A Ru dopant on an In site (Ru_In) in amorphous In40O60 was studied in HSE (remark: this method failed its lab check; a learned potential made the glass; only 3 of 6 sites gave a value; often metastable), where its SD of the (0/-1) level above E_V over sites equals 0.44 eV and its SD of the (+1/-1) level above E_V over sites equals 0.10 eV.